| Formula | System | Functional | Remark | Result |
|---|---|---|---|---|
| amorphous In-Zn-O with In:Zn = 1:1 | O atom (bonded to 1 In and 3 Zn; 3.87 Å from the defect) at interstitial H (charge -1; as H on metal; nearest metals In at 1.8 Å, Zn at 1.9 Å, In at 2.5 Å, In at 2.8 Å and Zn at 2.8 Å) | LAK on r2SCAN geometries | such values missed their lab check; a learned potential made the glass; usually not the lowest form at this charge | electric quadrupole coupling constant C_Q of the O-17 nucleus -1.33 MHz |
| F-43m GaAs containing 6.9×10²⁰ cm⁻³ of Be_Ga defects (3.12% of Ga sites) | periodic array of neutral dopants, at the undoped r2SCAN lattice, no spin-orbit coupling | LAK on r2SCAN geometries | not checked against measurements | height of the L valley above the bottom of the conduction band in the pure host 0.269 eV; change in L-valley energy upon doping, measured from the conduction band edge -0.011 eV |
| amorphous Al<sub>2</sub>O<sub>3</sub> (7.2 F nm⁻²) | ligand transfer F* + AlCl(CH3)2 → CH3* + AlFCl(CH3), which hands CH3 to a top Al atom (originally bonded to 2 O and 2 F), 1.11 nm² cell | rev-vdW-DF2//r2SCAN+rVV10 | r2SCAN+rVV10 missed its lab check on barriers; a higher saddle may lie on the way; one patch of a glass that a learned potential made; the surface is metastable, as it has a lower form | activation energy E<sub>a</sub>, referenced to the adsorbed state 0.94 eV; saddle-point energy relative to the separated reactants -0.77 eV; activation energy of the reverse reaction, measured from the adsorbed products 0.47 eV; effective activation energy E<sub>a</sub>,eff (largest uphill climb from any state to a later one, desorption included) 1.56 eV |
| Pca2₁ ZrO<sub>2</sub> with 3.12% Ca on cation sites, compensated by vacancies on 1.56% of O sites | (111) film at +1% biaxial strain, one quasi-random Zr31CaO63 cell, uniform polarization reversal with oxygen crossing the cation planes, through Pbcm | HSE06 on r2SCAN+rVV10 geometries | - | calculated energy band gap (at the transition state) 4.87 eV |
| elemental silicon (Si) | interstitial hydrogen paired with a platinum substitutional, net spin 1 μB at charge 0 and 0 μB at charge -1 | DD-r2SCAN | the spin is unsure | ε(1-/0) − E<sub>v</sub> 0.71 eV; E<sub>c</sub> − ε(1-/0) 0.44 eV |
| low-density amorphous InGaZnO<sub>4</sub> (5.53 g/cm³) | H atom (neighbours Ga at 1.63 Å (which has 4 O), In at 2.15 Å (5 O); nearest O at 2.49 and 2.53 Å) at an O vacancy holding two H (charge 0; as two H on metals; the missing O was bonded to 2 In, 1 Ga and 1 Zn; nearest metals Ga at 1.7 Å, Zn at 2.1 Å, In at 2.5 Å, In at 2.8 Å and Ga at 2.9 Å) | r²SCAN | such values missed their lab check, which had only other elements; a learned potential made the glass | ²H quadrupole coupling C_Q (eQV_zz/h) 0.074 MHz; electric field gradient asymmetry parameter 0.10 |
| methylated a-SiO<sub>2</sub> slab modeling SiOCH, bearing 2.8 Si-CH<sub>3</sub> groups and 1.4 OH groups per nm² | reaction O-H* + Ru(cymene)(chd) → O-Ru(cymene)(chd·H)* (Ru(cymene)(chd) = (1,3-cyclohexadiene)(p-cymene)ruthenium) at a full inhibitor layer of (dimethylamino)trimethylsilane (bound by SiMe3(NMe2) + H* → SiC3H9* + C2H7N; 0.7 per nm²), 1.45 nm² cell | optB88-vdW//r2SCAN+rVV10 | not checked against measurements; one patch of a glass that a learned potential made; the slab may have a lower form | adsorbed-product state energy with respect to the isolated reactants -0.85 eV |
| N<sub>2</sub>O adsorbed on fluorinated β-Ga<sub>2</sub>O<sub>3</sub>(010) with 2.9 terminal and 8.7 bridging F per nm² | coverage 0.73 per nm², intact | r2SCAN+rVV10 | the surface is metastable, as it has a lower form | Q<sub>Bader</sub>(adsorbate), net 0.06 e; adsorption-induced vacuum level shift -0.38 eV |
| amorphous In-Zn oxide (In:Zn = 2:1) | O atom (bonded to 2 In and 2 Zn; 3.36 Å from the defect) at an O vacancy holding one H (charge +1; as H on metal; the missing O was bonded to 3 In and 1 Zn; nearest metals Zn at 1.8 Å, In at 2.1 Å, In at 2.3 Å, In at 2.6 Å and In at 3.4 Å) | HSE06 on r2SCAN geometries | such values missed their lab check; a learned potential made the glass | electric quadrupole coupling constant C_Q of the O-17 nucleus 2.30 MHz |
| hcp elemental lead | - | HSE | not checked against measurements; the lattice has imaginary phonons at 295 K in one or more functionals | ρλ along the a axis at constant λ 8.95 ×10⁻¹⁶ Ω m²; ρλ along the c axis at constant λ 7.87 ×10⁻¹⁶ Ω m²; directionally averaged resistivity–mean free path product, constant-λ approximation 8.56 ×10⁻¹⁶ Ω m² |
| loss of one H atom from adsorbed HCN to the surface, forming CN* and H*, on Si-terminated NiSi<sub>2</sub>(111) | - | optB88-vdW//rev-vdW-DF2 | the same calculation in rev-vdW-DF2 missed its lab check | barrier height from the adsorbed reactant to the transition state 0.82 eV; apparent activation barrier, referenced to the gas-phase reactant -0.04 eV |
| Si(CH3)3(OCH(CH2N(CH3)2)(CH3)) adsorbed on Ni(111) | - | detailed balance with unit sticking on rev-vdW-DF2 | this method missed its lab check on binding energies | log10(k<sub>des</sub>/s⁻¹) at 200 °C 4.3; log10(k<sub>des</sub>/s⁻¹) at 300 °C 6.9; log10(k<sub>des</sub>/s⁻¹) at 400 °C 8.6 |
| bare Co(0001) | tetrakis(dimethylamido)zirconium adsorbed, 0.84 nm² cell | r2SCAN+rVV10 | crowded by its periodic images | minimum interatomic distance between N of the adsorbed molecule and Co of the substrate surface 2.01 Å; minimum interatomic distance between Zr of the adsorbed molecule and Co of the substrate surface 2.90 Å; maximum Zr-N bond strain in the molecule on adsorption 13 %; net charge of the adsorbed molecule by Bader charge analysis -0.02 e |
| S substituting for Cu at the (211) twin boundary in θ-CuAl2 | 1.36 solute atoms per nm² | LAK + Landauer transport | the same calculation in r2SCAN missed its lab check on pure metals' clean boundaries; may include another fault beside the boundary; may not be converged | solute-induced increase in specific grain boundary resistance 0.201 fΩ m²; specific resistance 1.15 fΩ m²; mean reflection coefficient for electrons 51.7 %; areal Landauer conductance 0.4505 ×10¹⁵ S/m² |
| NH<sub>2</sub>/NH<sub>3</sub>-terminated AlN(0001), with NH<sub>2</sub> on 3/4 and NH<sub>3</sub> on 1/4 of the topmost Al atoms | (ethylcyclopentadienyl)(pyrrolyl)ruthenium adsorbed, 1.00 nm² cell | transition-state theory on ωB97M-V//r2SCAN+rVV10 | not checked against measurements; the polar slab has an unscreened field | E<sub>a</sub>(molecular desorption, 250 °C) in the Arrhenius rate law 0.78 eV; lg(k<sub>des</sub>/s⁻¹), molecular desorption, T = 150 °C 8.4; lg(k<sub>des</sub>/s⁻¹), molecular desorption, T = 250 °C 10.2; lg(k<sub>des</sub>/s⁻¹), molecular desorption, T = 350 °C 11.4; lg(k<sub>des</sub>/s⁻¹), molecular desorption, T = 450 °C 12.2 |
| c-diindium trioxide | lithium atom occupying an indium lattice site, in its lowest form at each charge | HSE | not checked against measurements | V<sub>rel</sub> (q = -2, E<sub>F</sub> = VBM) 0.8 Å^3; defect relaxation volume in charge state -2 at E<sub>F</sub> = E<sub>CBM</sub> -11.1 Å^3; minimum dE_f/dε over defect orientations for biaxial tensile strain in the (001) plane, q = -2, E<sub>F</sub> at the VBM -13 meV/%; maximum dE_f/dε over defect orientations for biaxial tensile strain in the (001) plane, q = -2, E<sub>F</sub> at the VBM -5 meV/%; dE_f/dε for uniaxial stress ∥ [110] (ε > 0 in tension, q = -2, E<sub>F</sub> = E<sub>VBM</sub>, min. over orientations) -9 meV/%; maximum strain derivative of the defect formation energy over orientations, uniaxial tension along [110], charge state -2, Fermi level at the VBM 4 meV/% |
| molecular O<sub>2</sub> trapped interstitially in an amorphous In/Ga/Zn oxide, In:Ga:Zn = 4:1:1 | at a site beside a void where it rests at charge 0 as a triplet O2 molecule, with O bonded to no metal, and O bonded to In at 2.48 Å | HISS | a learned potential made the glass; not checked against measurements, and a related check on crystals missed; one site in one model; includes a lasting rearrangement of the glass | E<sub>c</sub> − ε(2-/0) 0.93 eV; E<sub>c</sub> − ε(1-/0) 1.12 eV; E<sub>c</sub> − ε(2-/1-) 0.74 eV |
| amorphous In-Ga-O with In:Ga = 2:1 | In atom (bonded to 5 O and 1 H; to 6 O without the defect; 1.96 Å from the defect) at an O vacancy holding two H (charge 0; as two H on metals; the missing O was bonded to 3 In and 1 Ga; nearest metals Ga at 1.9 Å, In at 2.2 Å, In at 2.3 Å, In at 2.5 Å and In at 3.4 Å) | r²SCAN | not checked against measurements; a learned potential made the glass; with the core hole its sign may differ | initial-state ΔBE(In 1s) vs. the In mean in the defect-free film 0.24 eV; initial-state In 1s core-level shift (CLS) from the same atom's binding energy in the pristine structure 0.50 eV |
| AlMe3 adsorbed on amorphous Si3N4 with 4.3 NH2 and 4.3 NH per nm² | coverage 0.86 per nm², intact | rev-vdW-DF2//r2SCAN+rVV10 | not checked against measurements; one small patch, and a learned potential made the glass; the surface is metastable, as it has a lower form | adsorption energy referenced to ½ (AlMe3)2 -1.02 eV |
| amorphous InGaZnO_x (In/Ga/Zn molar ratio 2/3/1) | O atom (bonded to 3 In and 1 Ga at 1.90 to 2.62 Å), defect-free, quenched sample 2 | r²SCAN | such values missed their lab check; a learned potential made the glass | electric quadrupole coupling constant C_Q of the O-17 nucleus 4.23 MHz; electric field gradient asymmetry parameter 0.53 |
| Ni-terminated δ-Ni<sub>2</sub>Si(100) (axes b < a < c) with adsorbed cyclo[C(CH<sub>2</sub>CH<sub>3</sub>)(SiI)CHCHCHCH] | - | r2SCAN+rVV10//rev-vdW-DF2 | the same calculation in rev-vdW-DF2 missed its lab check | reaction energy of formation from gaseous CH<sub>4</sub>, SiH<sub>4</sub>, HI and H<sub>2</sub> 4.27 eV |
| perovskite SrHfO3 with 1 Hf vacancy and 2 O vacancies in 8 formula units | lowest arrangement found, stress-free, space group P1 | r2SCAN+rVV10 | not checked against measurements | effective number of nearest neighbors around Hf 5.6; maximum Hf displacement from the ideal position 0.19 Å; maximum O displacement from the ideal position 0.56 Å |
| monoclinic hafnium(IV) oxide | interstitial titanium, charge -1, spin 1/2, about C1 symmetry, nucleus: Ti with 6 O at 2.05 to 2.64 Å and 3 Hf at 2.51 to 2.79 Å, part of the defect and with the most spin | HSE | transition-metal guests' couplings missed their lab check; much of the isotropic part may be the PAW potential's error; the orbital term is left out, and may be large | ⁴⁷Ti isotropic hyperfine coupling constant -16.4 MHz |
| bare Mo(110) | C atom (in C8H10O2Ru; bonded to 3 C and Ru; one of 2 alike) of the adsorbed product of the step Ru(dmbd)(CO)3 → Ru(dmbd)(CO)2* + CO* (dmbd = 2,3-dimethylbutadiene), coverage 0.89 per nm² | PBEsol ΔSCF on r2SCAN+rVV10 geometries | its lab check passed, but had no case like this; the product may have lower forms; a charge-transfer final state, so the main line may lie higher | binding energy of the C 1s photoemission line (zero at the Fermi level, calibrated using one measured line) 284.78 eV |